We ran r2SCAN+D3(BJ) on KAgZnSeS in #2 and found that its relative permittivity εr (electronic contribution, averaged over directions) is 4.787 and its n∞ (orientational average) is 2.188.

When Hg3PbS4 in P-43m is calculated with DFT-PBEsol, the calculated Eg is 0.59 eV.

When AlPSiS in #156 is calculated with LDA (VWN), the calculated minimum direct band gap is 1.898 eV.

We ran LDA+U on double perovskite Ba2ErBiO6 and found that its largest local magnetic moment (spin contribution) is 2.934 Bohr magnetons.

When Ca2MgIn3Zn4 in C222 is calculated with r2SCAN+rVV10 (remark: doubtful: it includes the strain energy of another functional's geometry), the energy of mixing ΔE_mix (reference states: CaMg2Zn2 and CaIn2Zn2, both in space group I4/mmm) is -21.47 meV atom⁻¹.

We ran DFT (r2SCAN) on RhPt5 in #65 (+3% biaxial strain in the (010) plane) (remark: without LO-TO splitting) and found that its highest Γ-point phonon frequency is 185 cm-1.

When YPdP in P63/mmc (+2% biaxial strain in the (0001) plane) is calculated with hybrid DFT (HSE06), the minimum optical phonon frequency ω_min at the Γ point (imaginary modes negative) is -41.99 cm-1.

When 3R-WS2 in R3m (+2.25% shear strain between [11-20] and [0001]) is calculated with vdW-DF-cx, the strain-induced change in total energy is 0.623 meV atom⁻¹ and the shear component of the stress tensor is 0.491 GPa.

We ran rVV10 on GdAuSTe in #166 and found that its DOS near EF (about ±0.2 eV) is 2.072 states/eV per atom, its near-EF spin polarization is -97.92 %, its arithmetic mean of the Voigt and Reuss shear moduli is 8.53 GPa, its aggregate Young's modulus Y (VRH) is 24.04 GPa, its elastic modulus C11 is 78.46 GPa and its elastic modulus C12 is 62.87 GPa.

When RuRh4Al5 in #123 (on the lattice of RuCo4Al5) is calculated with DFT (r2SCAN), the ⟨dNN⟩ is 2.460 angstrom and the mean bond length between the Rh site and its 14 nearest neighbours is 2.645 angstrom.

When Rh2In2Sn in #164 (+1.5% biaxial strain in the (0001) plane) is calculated with DFT (r2SCAN), the minimum optical phonon frequency ω_min at the Γ point (imaginary modes negative) is 101.0 cm-1.

We ran r2SCAN-L on MnCo2Ga3 in #123 and found that its DOS near EF (about ±0.4 eV) is 0.471 states/eV per atom, its near-EF spin polarization is -7.29 % and its largest local magnetic moment (spin contribution) is 2.557 Bohr magnetons.

We ran rev-vdW-DF2 on HfZrPtSe6 in P3m1 (+1% biaxial strain in the (0001) plane) and found that its average volume per atom is 24.6 Å³ per atom.

When TiWRu6 in #123 is calculated with DFT (r2SCAN) (remark: doubtful: it includes the strain energy of another functional's geometry), the enthalpy of formation is -0.10 eV atom⁻¹.

We ran N12 on CsYRuH6 in F-43m and found that its enthalpy of formation is -0.02 eV atom⁻¹.

We ran DFT-PBEsol on NbVB4 in #51 (2 + 2 superlattice) and found that its DOS near EF (about ±0.4 eV) is 0.421 states/eV per atom, its arithmetic mean of the Voigt and Reuss shear moduli is 230.1 GPa, its aggregate Young's modulus Y (VRH) is 549.0 GPa, its polycrystalline Poisson's ratio ν (Hill average) is 0.193, its longitudinal sound speed in the polycrystalline material is 9.934 km s⁻¹ and its transverse acoustic velocity vT in polycrystalline form is 6.127 km s⁻¹.

When Y3Pt2CuAl3 in P-62m is calculated with r2SCAN+rVV10, the average volume per atom is 19.2 Å³ per atom.

When SrLi2GeS2Se2 in #5 (-2% biaxial strain in the (001) plane) is calculated with RS-DDH, the calculated minimum direct band gap is 3.010 eV.

We ran DFT (r2SCAN) on SrCuSi in #194 and found that its minimum optical phonon frequency ω_min at the Γ point (imaginary modes negative) is 83.97 cm-1.

We ran PET-OMat-S (machine-learned potential) on BaHfBi2 in R-3m (+2% biaxial strain in the (0001) plane) and found that its minimum optical phonon frequency ω_min at the Γ point (imaginary modes negative) is 68.97 cm-1.

When CdPbSSe in P-6m2 is calculated with GLLB-SC, the hole eff. mass (directional harmonic avg.) is 0.418 m0.

When In2GaBBi2Sb2 in #25 is calculated with DFT-PBEsol, the average volume per atom is 29.9 Å³ per atom.

We ran MS-PBEl on NiCd3O4 in #47 and found that its largest local magnetic moment (spin contribution) is 1.630 Bohr magnetons.

When Sr2AuSb in Amm2 is calculated with DFT (LDA), the minimum optical phonon frequency ω_min at the Γ point (imaginary modes negative) is 57.78 cm-1.

We ran DFT (r2SCAN) on tetragonal PtS and found that its arithmetic mean of the Voigt and Reuss shear moduli is 35.57 GPa, its aggregate Young's modulus Y (VRH) is 98.63 GPa, its elastic modulus C11 is 215.1 GPa, its elastic modulus C12 is 58.34 GPa and its elastic modulus C13 is 128.1 GPa.

We ran DFT-PBEsol on zincblende AlSb and found that its mean phonon thermal conductivity κph at a temperature of 300 K is 42.26 W m-1 K-1 and its average κL at room temperature (isotopically pure) is 43.21 W m-1 K-1. As measured, it has a thermal conductivity of 0.57 W/(cm K) (cubic, 300 K).

When BaMgBiF in P4/nmm (-1% biaxial strain in the (001) plane) is calculated with DFT (r2SCAN), the minimum optical phonon frequency ω_min at the Γ point (imaginary modes negative) is 59.05 cm-1, the relative permittivity εr (electronic contribution, averaged over directions) is 7.106 and the n∞ (orientational average) is 2.666.

When WPtCd in #129 (+3% biaxial strain in the (001) plane) is calculated with DFT (r2SCAN) (remark: without LO-TO splitting), the highest Γ-point phonon frequency is 202 cm-1.

When ordered HgS0.25Te0.75 in #8 is calculated with hybrid DFT (HSE06), the enthalpy of formation is -0.25 eV atom⁻¹.

When LaRh2GaGe in #107 is calculated with DFT-PBEsol, the bulk elastic modulus is 126 GPa.

We ran SCAN+rVV10 on Ba2PbS3 in #164 (remark: doubtful) and found that its hole eff. mass (directional harmonic avg.) is 0.932 m0.

We ran DFT-PBEsol on ordered Mg0.8Zn0.2S in #160 and found that its conduction-band effective mass is 0.23 m0.